{"compound": "NaZnAs", "space_group": "P4/nmm", "method": "HSE06", "calculated direct band gap [eV]": 1.24, "calculated band gap with SOC [eV]": 1.14}